DFT results

Formula; Case; Functional; Remark; Shortest bond length Rh-Rh [Å]; Longest bond length Rh-Rh [Å]; Bond length Rh-Ru (to the adsorbate) [Å]
clean (111) surface of rhodium; "surface Rh atom (bonded to 9 Rh, and to Ru of the adsorbate; level with the adsorbate-free surface's top heavy atom; one of 3 alike) beside the adsorbed product of the step RuCp2 → Ru(C5H5)* + C5H5*, coverage 1.01 per nm²"; r²SCAN+rVV10; the product may have lower forms; 2.59; 2.89; 2.44